Computed values

A gain peak (mostly the umbrella of CH3 bonded to Si) in the infrared difference spectrum (after less before, reacting groups only, field normal to the surface, 20 cm-1 line width) of the step O-H* + SiMe3(NMe2) → O-SiMe3* + HNMe2 on hydroxylated α-cristobalite SiO<sub>2</sub>(101) (single silanols, 4.9 OH/nm²) (1.6 nm² cell) was studied in r2SCAN+rVV10 (remark: such values missed their lab check in r2SCAN+rVV10; the product may have lower forms), where its wave number (harmonic) equals 1278 cm⁻¹.